## SiO₂ [P6₃22]
r2SCAN+D4 results
calculated band gap: 6.18 eV
experiment: SiO2 (amorphous): band gap = 8.8 eV (photoconductivity threshold taken as the gap)

## ThS₂ [P4/nmm]
hybrid DFT (HSE06) results
calculated band gap: 1.48 eV

## Na₂Sb₂SeS₃ [C2/m]
hybrid DFT (HSE06) results
calculated band gap: 1.47 eV

## Ni₂Zn [Immm]
hybrid DFT (HSE06) results
calculated band gap: 0.00 eV